First-principles data

BiCr3Se6 (C2/m, no. 12) was studied in HSE06, where its calculated minimum direct band gap equals 0.84 eV.

Ra2SmBiO6 (Fm-3m, no. 225) was studied in r2SCAN, where its density ρ equals 8.90 g/cm³ and its energy above the convex hull of competing phases equals -111 meV atom⁻¹.